Formula  Symmetry  System  Functional  Remark  Substitution energy [eV]
monoclinic Pt2NiCu3  #12  Pd at the Pt position (Pd(Pt)), sublattice concentration 1/12  WC  doubtful: it includes the strain energy of another functional's geometry  0.20
tetragonal TaMoN  #129  Sn at the Ta position (Sn(Ta)), sublattice concentration 1/8  GGA-PBEsol  -  4.48
rhombohedral Ti4VAl2C3  #160  N at the C position (N(C)) (site 2 of 3), sublattice concentration 1/12  r2SCAN+D3(BJ)  doubtful: it includes the strain energy of another functional's geometry  -2.29
TiMoNi4Si9  Cm  Co substituting for Ni (site 4 of 4), 1 in 12  MACE-MPA-0 (machine-learned potential)  -  -0.54
LaYPdCu  F-43m  Li substituting for Cu, 1 in 8  optPBE-vdW  doubtful: it includes the strain energy of another functional's geometry  0.49
orthorhombic MgYRh  #62  Al at the Mg position (Al(Mg)), sublattice concentration 1/8  MACE-MPA-0 (machine-learned potential)  -  -0.66
tetragonal Ti2MoCu  #123  Mg at the Ti position (Mg(Ti)), sublattice concentration 1/16  r2SCAN+rVV10  -  1.11
monoclinic Sr9CaSi6  #12  Ba at the Sr position (Ba(Sr)) (4-fold site), sublattice concentration 1/18  HSE06 hybrid DFT  -  0.34
monoclinic Lu2Si2O7  #12  Hf at the Lu position (Hf(Lu)), sublattice concentration 1/6  BLYP  doubtful: it includes the strain energy of another functional's geometry  2.64
PtTe2  P-3m1  Ru substituting for Pt, 1 in 9  GGA-PBEsol  -  0.50
cubic Nb3In  #223  Na at the In position (Na(In)), sublattice concentration 1/8  DFT-LDA  doubtful: it includes the strain energy of another functional's geometry  3.48
orthorhombic Pt3Ge2  #63  Re at the Pt position (Re(Pt)) (10-fold site), sublattice concentration 1/18  GGA-PBEsol  -  1.83
Sr2Cu3O5  Cmmm  N substituting for O (site 2 of 3), 1 in 20  MACE-MPA-0 (machine-learned potential)  -  3.63
sinoite (Si2N2O)  -  Mn at the Si position (Mn(Si)), sublattice concentration 1/16  BLYP  doubtful: it includes the strain energy of another functional's geometry  3.50
Fe3Co5  P4mm  Mn substituting for Fe (site 1 of 3), 1 in 12  GGA-PBEsol  -  0.16
stephanite (Ag5SbS4)  -  Cd at the Sb position (Cd(Sb)), sublattice concentration 1/4  PET-OMAD-S (machine-learned potential)  -  0.40